With PBEsol, we obtain for C on the B site (C_B) in B3 Cs1 H3 (space group Fm-3m) (1 of 24 replaced) (remark: doubtful) an energy of substitution of 2.58 eV. With r2SCAN, we obtain for Co on the Ir site (Co_Ir) in Ba1 In9 Ir2 (space group P6/mmm) (1 of 4 replaced) an energy of substitution of 1.09 eV.